DFT results

We ran RPBE on Ru replacing Si at a (011) twin boundary in NiSi (MnP-type) (GB solute coverage = 1.51 atoms nm⁻²) (remark: not checked against measurements) and found that its most-stable-site segregation energy, bulk NiSi same-site reference, negative when bound is -0.16 eV.